Calculated properties

According to r2SCAN on HSE06 geometries, the C-vacancy pair (C_Si–V_Si) in silicon (Si) (charge +1, spin 1/2, about C3v symmetry, nucleus: Si with 4 Si at 2.35 to 2.38 Å, 3.4 Å from the atom with the most spin, mean of 3 alike) (remark: sensitive to the k-mesh) has a net spin on the atom (in its Voronoi cell) of 0.047 electrons.